The (110) surface of RhCo4 in I4/mmm (7.2 Å film) was studied in r2SCAN, where its DOS near E_F (about ±0.2 eV) equals 0.881 states/eV per atom, its spin polarization P close to the Fermi level equals -62.09 % and its highest spin magnetic moment among all atomic sites equals 2.142 μ_B. Within vdW-DF3-opt1, La4CoTe2(100) surface in I4/mmm, tetragonal (film thickness 12.1 Å) is found to have a DOS near E_F (about ±0.2 eV) of 1.150 states/eV per atom. Within LDA, a two-dimensional (2D) nanosheet of Zr3TaSe7Te in Cm, monoclinic (2-layer) is found to have a DOS near E_F (about ±0.2 eV) of 0.366 states/eV per atom. Within HSE12, Y3Fe4Ga4(001) surface in I-43m, cubic (film thickness 7.3 Å) is found to have a DOS near E_F (about ±0.2 eV) of 0.358 states/eV per atom, a spin polarization P close to the Fermi level of 44.91 % and a highest spin magnetic moment among all atomic sites of 3.014 μ_B. The (0001) surface of MoIr3 in P63/mmc (8.7 Å film) was studied in optB86b-vdW, where its DOS near E_F (about ±0.2 eV) equals 0.797 states/eV per atom. RhPdZnGa(110) surface in P4mm, tetragonal (film thickness 12.9 Å) was studied in r2SCAN, where its DOS near E_F (about ±0.2 eV) equals 0.284 states/eV per atom. BaSr(10-10) surface in P-3m1, trigonal (film thickness 11.0 Å) was studied in PBEsol (remark: doubtful), where its DOS near E_F (about ±0.2 eV) equals 1.765 states/eV per atom. Within rev-vdW-DF2, PdAgZn2(110) surface in Fm-3m, cubic (film thickness 6.5 Å) is found to have a DOS near E_F (about ±0.2 eV) of 0.384 states/eV per atom. Within PBEsol, Ge2Te2S(100) surface in Cmc21, orthorhombic (film thickness 3.8 Å) is found to have a DOS near E_F (about ±0.2 eV) of 0.429 states/eV per atom. The (101) surface of ThCr2Si2-type BaRu2As2 in I4/mmm (11.8 Å film) was studied in WC, where its DOS near E_F (about ±0.2 eV) equals 0.658 states/eV per atom. Within r2SCAN, the (010) surface of MnFe2Co8Ni in Cmm2 (10.5 Å film) is found to have a DOS near E_F (about ±0.2 eV) of 0.760 states/eV per atom, a spin polarization P close to the Fermi level of -65.50 % and a highest spin magnetic moment among all atomic sites of 3.328 μ_B. Within AM05, MgRuRhSi(110) surface in F-43m, cubic (film thickness 8.4 Å) (remark: doubtful) is found to have a DOS near E_F (about ±0.2 eV) of 0.615 states/eV per atom. Within LDA, Ni3Sn in I4/mmm is found to have a DOS near E_F (about ±0.2 eV) of 0.665 states/eV per atom and an average Fermi velocity of 3.828 10⁵ m/s. Within r2SCAN, La5PtZn4(101) surface in P4/mmm, tetragonal (film thickness 14.5 Å) is found to have a DOS near E_F (about ±0.2 eV) of 0.965 states/eV per atom. Fe2CoNi4(11-20) surface in R3m, rhombohedral (film thickness 3.7 Å) was studied in r2SCAN, where its DOS near E_F (about ±0.2 eV) equals 0.792 states/eV per atom, its spin polarization P close to the Fermi level equals -58.39 % and its highest spin magnetic moment among all atomic sites equals 3.183 μ_B. BaPd4Ge4 in I4/m, tetragonal was studied in PBEsol, where its DOS near E_F (about ±0.2 eV) equals 0.307 states/eV per atom. Within r2SCAN, Ti2NbIn(110) surface in P4/mmm, tetragonal (film thickness 9.4 Å) is found to have a DOS near E_F (about ±0.2 eV) of 1.265 states/eV per atom. Within PBEsol, the (110) surface of TiAu3Zn2 in P4/mmm (4.3 Å film) is found to have a DOS near E_F (about ±0.2 eV) of 0.642 states/eV per atom, a spin polarization P close to the Fermi level of 14.21 % and a highest spin magnetic moment among all atomic sites of 1.039 μ_B. The (001) surface of Cr6Rh5Pt in Immm (11.2 Å film) was studied in r2SCAN, where its DOS near E_F (about ±0.2 eV) equals 1.053 states/eV per atom, its spin polarization P close to the Fermi level equals 35.12 % and its highest spin magnetic moment among all atomic sites equals 3.455 μ_B. Within r2SCAN, ZrPtGa2(001) surface in Pnma, orthorhombic (film thickness 19.7 Å) is found to have a DOS near E_F (about ±0.2 eV) of 0.362 states/eV per atom. CaCu2Si(11-20) surface in R-3m, rhombohedral (film thickness 6.1 Å) was studied in HSE06, where its DOS near E_F (about ±0.2 eV) equals 0.353 states/eV per atom. CaTi2Ir2 in I4/mmm, tetragonal was studied in HSEsol+SOC, where its DOS near E_F (about ±0.2 eV) equals 0.507 states/eV per atom. Within HSE06, RhAg2Zn5(100) surface in I4/mmm, tetragonal (film thickness 3.9 Å) (remark: doubtful) is found to have a DOS near E_F (about ±0.2 eV) of 0.243 states/eV per atom. Within r²SCAN+SOC, La8Al2Ge(001) surface in C2/m, monoclinic (film thickness 13.4 Å) is found to have a DOS near E_F (about ±0.2 eV) of 0.944 states/eV per atom. Sr4Mg3Al in P4/mmm was studied in vdW-DF3-opt2, where its DOS near E_F (about ±0.2 eV) equals 0.794 states/eV per atom. FePtPdNi(100) surface in I-4m2, tetragonal (film thickness 7.6 Å) was studied in r2SCAN, where its DOS near E_F (about ±0.2 eV) equals 0.832 states/eV per atom, its spin polarization P close to the Fermi level equals -65.58 % and its highest spin magnetic moment among all atomic sites equals 3.426 μ_B. The (001) surface of MnSi2 in I4/mmm (14.6 Å film) was studied in r2SCAN, where its DOS near E_F (about ±0.2 eV) equals 0.362 states/eV per atom, its spin polarization P close to the Fermi level equals -26.95 % and its highest spin magnetic moment among all atomic sites equals 2.386 μ_B. Within r2SCAN, Nb6WPd in I4/mmm, tetragonal is found to have a DOS near E_F (about ±0.2 eV) of 0.723 states/eV per atom. Within EV93, the (110) surface of MgLa3Pt2AuIn2 in Amm2 (8.0 Å film) is found to have a DOS near E_F (about ±0.2 eV) of 0.754 states/eV per atom. Within PBEsol, Nb2VMo(110) surface in Fm-3m, cubic (film thickness 11.2 Å) is found to have a DOS near E_F (about ±0.2 eV) of 1.178 states/eV per atom. Ru4FeGa5(110) surface in P4/mmm, tetragonal (film thickness 6.3 Å) was studied in HSEsol, where its DOS near E_F (about ±0.2 eV) equals 0.369 states/eV per atom, its spin polarization P close to the Fermi level equals -27.03 % and its highest spin magnetic moment among all atomic sites equals 3.146 μ_B. The (311) surface of L12 NbRu3 in Pm-3m (7.0 Å film) was studied in r2SCAN, where its DOS near E_F (about ±0.2 eV) equals 1.030 states/eV per atom.